Computed values

* In-Ga-Zn oxide (amorphous, 2:3:1 metal atomic ratio), Zn atom (bonded to 5 O; 3.09 Å from the defect) at an O vacancy holding one H (charge -1; as H on metal; the missing O was bonded to 1 In, 2 Ga and 1 Zn; nearest metals Zn at 1.6 Å, Ga at 2.0 Å, Ga at 2.1 Å, In at 2.5 Å and Ga at 2.9 Å): HSE06 on r²SCAN geometries (remark: such values missed their lab check; a learned potential made the glass; it may ionize in a larger cell; metals trap two of the electrons, and in HSE06 such forms are almost never as stable as charge +1) C_Q(⁶⁷Zn) 22.4 MHz
* reaction CpZrCl3* + AlH2* → CpZrCl2* + AlH2Cl* on the Al-terminated ZrAl3(110) surface (D0_23 structure): rev-vdW-DF2 (remark: this method puts whole depositions too far uphill) reaction energy with each species adsorbed separately -0.65 eV